Compound; Case; Method; Remark; Result
the gas-phase dissociative ionization e⁻ + SiMe2(NH2) → SiMe(NH2)⁺ + CH3 + 2 e⁻; -; r²SCAN-D4//ωB97X-D3(BJ); not checked against measurements; thermochemical threshold at 0 K 9.82 eV
the reaction O3* → O2* + O* on Ru(0001) precovered with 9.8 O per nm²; 1.02 nm² cell; harmonic transition-state theory on r²SCAN+rVV10//rev-vdW-DF2; "the same calculation in rev-vdW-DF2 missed its lab check on clean surfaces' barriers; an adsorbed state may be short-lived; it may split as it lands; no saddle was found on the path"; "log10(k_f/s⁻¹) at 200 °C 13.0; log10(k_f/s⁻¹) at 300 °C 13.1; log10(k_f/s⁻¹) at 400 °C 13.1"